First-principles data

Q: What does DFT (LDA) give for orthorhombic ordered VSe1.5Te0.5 (Pmn2_1)?
A: The density of states within about 0.4 eV of the Fermi energy is 0.618 states/eV per atom, the spin polarisation of the electronic states near the Fermi level is -16.64 % and the maximum atom-resolved spin moment is 0.775 μ_B.

Task: estimate the DFT (PBEsol) result for cubic perovskite BaRuO3 (Pm-3m).
Answer: heat of formation -1.85 eV per atom

Task: estimate the DFT (PBE) result for Tl3NbSe4 (I-43m) (remark: without LO-TO splitting).
Answer: top zone-centre optical mode 303 1/cm

Q: What does mBJ give for Al4P3As (P-4m2) (+1.5% biaxial strain in the (001) plane)?
A: The calculated energy gap is 2.21 eV.

Task: estimate the DFT (PBE) result for Hg2Zn3O5 (R3m).
Answer: volume 14.5 Å³ per atom

Task: estimate the DFT (PBEsol) result for L12 Ni3Fe (Pm-3m).
Answer: mass per unit volume 9.086 g/cm^3, mean nearest-neighbour distance 2.465 angstrom, lattice constant a 3.487 angstrom and Fe-site bond length averaged over the 12 nearest neighbours 2.465 angstrom
Experimentally, it has a = 3.54 Å (L1_2).

Q: What does PBE+D3(BJ) give for ZnAl2HfO6 (P-3m1)?
A: The mass per unit volume is 5.806 g/cm^3, the mean nearest-neighbour distance is 1.892 angstrom, the lattice constant a is 3.131 angstrom, the cell length c is 13.27 angstrom and the Hf-site bond length averaged over the 6 nearest neighbours is 2.065 angstrom.

Q: What does DFT (PBEsol) give for trigonal CaGaGeH (P3m1) (remark: doubtful: the gap is so narrow that the bands may be inverted)?
A: The hole effective mass m_h* harmonically averaged over directions is 0.302 m0.